{"formula": "LiClF2", "sg": "#5", "xc": "r2SCAN+rVV10", "bulk modulus B0 [GPa]": 26}
{"formula": "HgSn(BO3)2", "sg": "R-3", "xc": "r2SCAN", "bulk modulus B0 [GPa]": 144}
{"formula": "aluminum chromium oxide (Al2CrO6)", "sg": "#160", "xc": "r2SCAN", "bulk modulus B0 [GPa]": 119}
{"formula": "Sr3H3I2Br", "sg": "#129", "xc": "r2SCAN+rVV10", "bulk modulus B0 [GPa]": 25}